Calculated properties

At the rev-vdW-DF2 level, the reaction Ni(tmeda)Cl2* → Ni(tmeda)Cl* + Cl* on Al-terminated NiAl(100) (tmeda: tetramethylethylenediamine) (remark: it probably has a faster way to split) shows a r(Ni···Cl) of the scissile bond in the transition structure of 3.23 Å, a magnitude of the TS imaginary frequency with the slab atoms held fixed of 57 1/cm, a q_Bader(ads) at the TS of -2.48 e and a change in forward activation energy on including zero-point energy of -0.01 eV.